PBE predicts that Hf1 Se4 Zr1 (I-4m2, No. 119) (uniaxial strain ∥ [001]: -1.5%) (remark: without LO-TO splitting) has a highest-frequency Γ mode without LO–TO splitting of 203 cm⁻¹.